Simulation summary

r2SCAN+rVV10 run on one Au atom on free-standing graphene with a single C vacancy under 2% biaxial tensile strain (remark: this method missed its lab check) finished: E_sheet + E_free atom − E_sheet+atom at the most stable site = 3.22 eV, saddle-point energy for passing through, measured from the free-atom limit = -1.25 eV, ΔE at the most stable site vs. bulk Au = 0.59 eV, energy change on moving one Au atom from the bulk to the transition state for crossing the sheet = 2.56 eV, energy of the most strongly bound site measured from the adatom state on the pristine sheet = -2.68 eV, energy change from an adatom on the pristine sheet to the transition state for crossing the sheet = -0.71 eV
HSE06 on r2SCAN geometries run on amorphous InGaZnO₄ with a low mass density of 5.53 g cm⁻³, In atom (neighbours O at 2.13, 2.13, 2.16 and 2.20 Å; nearest metal Zn at 2.82 Å; 3.67 Å from the defect) with the most spin in its sphere at an O vacancy holding one H (charge 0; as H on metal; the missing O was bonded to 1 In, 2 Ga and 1 Zn; nearest metals Ga at 1.8 Å, In at 2.5 Å, Ga at 2.6 Å, Zn at 2.6 Å and Zn at 3.3 Å) (remark: not checked against measurements; a learned potential made the glass; it may ionize in a larger cell; this method's Ga and In couplings were 30 to 70% too small in two measured radicals; the isotropic part lacks core polarization; this form is never the stable one in HSE06) finished: A_iso(¹¹⁵In) = 4869 MHz, weakest principal hyperfine coupling to the indium-115 nucleus = 4763 MHz, A_mid(¹¹⁵In) (hyperfine principal value of intermediate magnitude) = 4767 MHz, largest-magnitude eigenvalue of the In-115 hyperfine matrix = 5078 MHz
r2SCAN run on substitutional tellurium impurity at the Σ5 (210)[001] symmetric tilt grain boundary in face-centered cubic copper, 1 Te per 0.14 nm² of GB, tension ⊥ GB, 0 K, fixed lateral cell, 30-site bicrystal, min. lateral size 3.6 Å, GB–GB distance 12 Å (remark: not checked against measurements; a rearranged structure's, as it gave way in part first, so it may depend much on the loading steps; usually a few % past an instability) finished: ideal tensile strength σ_max (peak normal stress) = 9.4 GPa
ωB97M-V//ωB97X-D3(BJ) run on gas-phase dissociative ionization e⁻ + In(OiPr)2 → In(OiPr) + OiPr⁺ (rearranged) + 2 e⁻ (remark: not checked against measurements) finished: thermodynamic threshold energy at 0 K = 6.79 eV
r2SCAN+rVV10 run on β-phase Si₃N₄(0001) surface carrying 6.0 fluorine atoms and 6.0 NH groups per nm² on which 1.3 nitrogen atoms per nm² have then been exchanged for 3 F apiece, 1.50 nm^2 surface supercell (remark: a rebuilt layer, which a real surface needn't reach) finished: Bader charge state (average net charge) of newly added F attached to 1 Si = -0.87 e, average F-Si distance for added F with 1 bonded Si neighbors = 1.583 Å
PBE0-D3(BJ)//ωB97X-D3(BJ) run on the gas-phase dissociation POBr → PO + Br (remark: not checked against measurements) finished: bond cleavage energy at 0 K = 3.16 eV
HSE06 on r2SCAN geometries run on amorphous Ga-Zn oxide (Ga:Zn = 5:1), Ga atom (neighbours O at 1.80, 1.83, 1.88 and 1.90 Å; nearest metal Ga at 3.06 Å; 4.47 Å from the defect) at an O vacancy (charge +1; the missing O was bonded to 3 Ga; nearest metals Ga at 1.7 Å, Ga at 1.7 Å, Ga at 1.9 Å, Ga at 3.2 Å and Zn at 3.3 Å) (remark: not checked against measurements; a learned potential made the glass; this method's Ga and In couplings were 30 to 70% too small in two measured radicals; the isotropic part lacks core polarization; this form is never the stable one in HSE06) finished: a_iso for ⁶⁹Ga = 168 MHz, smallest-magnitude principal component of the ⁶⁹Ga HFC tensor = 160 MHz, ⁶⁹Ga hyperfine principal value (intermediate in magnitude) = 160 MHz, gallium-69 principal hyperfine parameter A of largest magnitude = 183 MHz
ωB97M-V//ωB97X-D3(BJ) run on gas-phase dissociative ionization e⁻ + GaCpCl2 → GaCl2⁺ + Cp + 2 e⁻ (remark: not checked against measurements) finished: thermodynamic threshold energy at 0 K = 10.71 eV
r2SCAN-D4//ωB97X-D3(BJ) run on gas-phase ion-pair formation e⁻ + SiCl3(StBu) → SiCl3⁻ + StBu⁺ (rearranged) + e⁻ (remark: not checked against measurements) finished: thermodynamic threshold energy at 0 K = 7.07 eV
rev-vdW-DF2 run on SiHOH* dissociation to OH* + SiH* on Mo₃Si(110)-Si finished: TS O···Si distance (bond cleavage) = 2.15 Å, imaginary frequency of the transition state (magnitude, rigid slab) = 21 cm^-1, net adsorbate charge at the transition state from Bader analysis = -0.67 e, ZPE correction to the forward barrier = -0.02 eV
transition-state theory on r2SCAN+rVV10 run on amorphous MoO₃ with 4.1 OH/nm² (model of the native oxide on Mo), reaction Ru(dmbd)(CO)3 → C9H9O3Ru* + H* (by C-H scission; Ru(dmbd)(CO)3 = tricarbonyl(2,3-dimethylbutadiene)ruthenium), supercell area 1.46 nm², p_gas = 10 Pa (remark: this method missed its lab check on sticking probabilities; a by-product's leaving isn't counted; an electron probably moves on adsorption; from a constrained structure, not a true saddle; one patch of a glass that a learned potential made; the product can fall back, so it assumes a further step that takes 1 s; with estimated vibrations) finished: log10 of the net rate per site in s⁻¹ at 150 °C, ignoring competing reactions = -7.9, log10 of the net rate per site in s⁻¹ at 250 °C, ignoring competing reactions = -9.2, log10 of the net rate per site in s⁻¹ at 350 °C, ignoring competing reactions = -10.1, log10 of the net rate per site in s⁻¹ at 450 °C, ignoring competing reactions = -10.7
r2SCAN+rVV10 run on gaseous butanal, C atom (bonded to H, O and C), isolated gas-phase molecule finished: bonded C–H distance = 1.11 Å, bonded C–O distance = 1.20 Å, d(C–C) = 1.50 Å
r2SCAN+rVV10 run on α-cristobalite SiO2(101) with 4.9 single silanols per nm², C atom (bonded to 3 H and C; one of 4 alike) of intact adsorbed Ti(OEt)4, coverage 0.61 per nm² finished: bonded C–H distance = 1.09 Å, d(C–C) = 1.51 Å, height h above the top non-H atom of the adsorbate-free slab = 1.6 Å
a collision-limit estimate on r2SCAN-D4//PBE0-D3(BJ) run on gas-phase reaction Rh(thd)(C2H4)2 → Rh(C2H4)2 + thd, thd: 2,2,6,6-tetramethyl-3,5-heptanedionato (remark: not checked against measurements) finished: upper bound on log10(k∞/s⁻¹) at 200 °C = -20.1, upper bound on log10(k∞/s⁻¹) at 300 °C = -12.7, upper bound on log10(k∞/s⁻¹) at 400 °C = -7.6
r2SCAN with HSE06 band edges run on zinc-blende cadmium monosulfide, interstitial As atom (remark: a lower state may be missing; a charge may not be stable; such peaks were too low in GaN) finished: free-to-bound emission peak (radiative electron capture, initial q = +2) = 0.89 eV
transition-state theory on optB88-vdW//r2SCAN+rVV10 (no better than guessing on published processes) run on bare W(110) versus amorphous Si3N4 with 4.3 NH2 and 4.3 NH per nm², initial uptake of tetrakis(ethylmethylamido)hafnium after the inhibitor 3-hexyne (100 Pa; a full layer wherever it stays), precursor at 10 Pa (remark: r2SCAN+rVV10 missed its lab check on sticking probabilities; first steps on ideal surfaces, not a film's selectivity; one patch of a glass that a learned potential made; the slab has a lower form; this approach missed its lab check on selectivity; uptake on W(110) is rough) finished: log10 of the W(110)/Si₃N₄ uptake rate ratio at 150 °C = -23.6, log10 of the W(110)/Si₃N₄ uptake rate ratio at 250 °C = -21.0, log10 of the W(110)/Si₃N₄ uptake rate ratio at 350 °C = -18.2
ωB97M-V//ωB97X-D3(BJ) run on gas-phase electron-impact dissociative ionization e + MoBr₅ → MoBr₄⁺ + Br + 2e (remark: not checked against measurements) finished: thermodynamic threshold energy at 0 K = 9.60 eV
PBEsol run on LiSn (P2/m, monoclinic), r2SCAN-optimized geometry with lattice parameters b < a < c finished: product of bulk resistivity and electron mean free path ρ0λ (constant λ, conductivity averaged over directions) = 12.8 ×10⁻¹⁶ Ω m²
r2SCAN-D4//PBE0-D3(BJ) run on gaseous NbI2 finished: BS-doublet energy relative to the quartet state = 49.7 kJ mol⁻¹
RPBE//rev-vdW-DF2 run on adlayer of RhCp on Rh(211), cell cross-section 1.07 nm^2 (remark: not checked against measurements; at best metastable in rev-vdW-DF2; a forced packing, past saturation) finished: average formation energy per adsorbate with respect to solid Rh, CH₄ gas and H₂ gas, 4.7 adsorbates/nm² = 7.19 eV
r2SCAN run on Mn-doped tetragonal (P42/nmc) Hf₀.₅Zr₀.₅O₂ with Mn on 6.25% of cation sites and compensating vacancies on 3.12% of O sites, fully relaxed, single Hf₁₅Zr₁₅Mn₂O₆₂ SQS (remark: the same calculation in r2SCAN+rVV10 missed its lab check) finished: energy relative to the polar orthorhombic Pca2_1 phase = 16.5 meV per formula unit
HSE06 run on A-lanthanum sesquioxide, Cr-for-La substitution, lowest-energy configuration for each charge state (remark: not checked against measurements) finished: (0/−) acceptor level above the valence band = 3.01 eV, pressure coefficient of ε(0/-1) − EV = 7 meV/GPa, pressure coefficient of EC − ε(0/-1) = -2 meV/GPa
harmonic transition-state theory on RPBE//rev-vdW-DF2 run on CH₃CCHCCH₃(ads) → CH₃CCHCCH₂(ads) + H(ads) on IrAl(110) with mixed Al/Ir termination finished: lg(k_fwd/s⁻¹) at 200 °C = 0.2, lg(k_fwd/s⁻¹) at 300 °C = 2.3, lg(k_fwd/s⁻¹) at 400 °C = 3.8, 300 °C reverse rate constant per site at unit coverages, log10(k/s⁻¹) = 5.9
PBEsol run on Er-substituted Pbca HfO₂ (antipolar orthorhombic), Er/(all cations) = 12.5%, compensating O vacancy site fraction = 3.12%, fully relaxed, single Hf₂₈Er₄O₆₂ SQS (remark: not checked against measurements) finished: smallest pseudocubic lattice constant = 5.036 Å, intermediate-length cell edge in the pseudocubic setting = 5.103 Å, pseudocubic long-axis length = 5.237 Å
LAK + Boltzmann transport with a constant mean free path run on Hf2Pd2In (P4/mbm), r2SCAN structure (remark: the same calculation in r2SCAN missed its lab check; so anisotropic that a polycrystal's value can lie far from the mean) finished: ordinary RH (B ∥ a, B → 0, 295 K) = 0.049 ×10⁻¹⁰ m³/C, low-field ordinary Hall coefficient RH at 295 K for B ∥ c = 4.41 ×10⁻¹⁰ m³/C, orientationally averaged weak-field ordinary Hall coefficient at 295 K = 1.50 ×10⁻¹⁰ m³/C
PBEsol run on wurtzite GaN alloyed with Y at 8.33% of the cation sites, (0001) thin film under -3% biaxial strain, one quasirandom Ga₄₄Y₄N₄₈ supercell (remark: the same calculation in r2SCAN+rVV10 missed its lab check) finished: optical dielectric constant normal to the c-axis = 5.89, high-frequency dielectric constant parallel to the c axis = 6.28
r2SCAN+rVV10 run on perovskite CaTiO3 with 1 Ca vacancy and 1 O vacancy in 8 formula units, lowest arrangement found, stress-free, space group P1 (remark: not checked against measurements; functionals give different space groups) finished: average Ca bond length = 2.459 Å, minimum Ca bond distance d_min = 2.299 Å, effective number of neighbours coordinating calcium = 7.6, maximum Ca displacement from the ideal position = 0.43 Å, average Ti bond length = 1.924 Å, minimum Ti bond distance d_min = 1.822 Å
PBEsol run on perovskite BaTiO3, (110) film at -2% biaxial strain, space group Amm2, pseudocubic axes a ≤ b, single domain at 0 K and fixed strain (remark: the same calculation in r2SCAN+rVV10 missed its lab check; the cell is polar, so this may be a frozen ferroelectric's response) finished: lowest principal static dielectric constant = 40.6, median eigenvalue of the static permittivity tensor εs = 53.2, largest principal static dielectric constant = 238
DD-RSH-CAM run on wurtzite gallium mononitride (P6₃mc, hexagonal), Zn-for-Ga substitution (remark: this method missed its lab check on levels) finished: no-phonon line energy for electron trapping by the defect in charge state 0 = 2.96 eV, reorganisation energy λ for electron capture by a centre of charge 0 = 0.63 eV, mean phonon energy ħω for electron capture at q = 0 = 53 meV, S (Huang–Rhys, lower bound) for e⁻ capture at q = 0 = 11.8, classical barrier height Eb for radiationless electron capture at defect charge 0 = 2.14 eV, free-to-bound emission peak (radiative electron capture, initial q = 0) = 2.33 eV
r2SCAN+rVV10 with HSE06 band edges run on 2H-MoS2 (P63/mmc), Sc on Mo's site (remark: a charge may not be stable; this method missed its lab check) finished: lower limit of the stable charge states = -3 e
scalar-relativistic r2SCAN run on free pair of neutral scandium and gold atoms, minimum-energy electronic state among those found finished: energy of the second-lowest electron configuration found relative to the lowest at r = 1.2 Å = 0.80 eV, energy of the second-lowest electron configuration found relative to the lowest at r = 1.3 Å = 0.36 eV, energy of the second-lowest electron configuration found relative to the lowest at r = 1.4 Å = 0.04 eV, energy of the second-lowest electron configuration found relative to the lowest at r = 1.5 Å = 0.26 eV, energy of the second-lowest electron configuration found relative to the lowest at r = 1.6 Å = 0.02 eV, energy of the second-lowest electron configuration found relative to the lowest at r = 1.8 Å = 0.03 eV
ωB97X-D3(BJ) run on WF₆ + BCl₃ → WClF₅ + BCl₂F TS (ligand exchange, gas phase), step 1 of the 2-step path with 2S+1 = 1 finished: scissile W–F bond distance = 1.95 Å, Mayer bond order of the W–F bond broken in the reaction = 0.72, scissile B–Cl bond distance = 1.82 Å, Mayer bond order of the B–Cl bond broken in the reaction = 1.04, W-Cl bond distance (bond that forms during the reaction) = 2.89 Å, Mayer bond order (MBO) of the W–Cl bond created during the reaction = 0.31